First-principles data

When Ce on Al's site in InAl3P4 (space group P-43m) (an ordered alloy) is calculated with r²SCAN, the QTAIM charge of the Ce atom with the defect in the +1 charge state is 1.74 e and the QTAIM charge of the Ce atom with the defect in the 0 charge state is 1.68 e.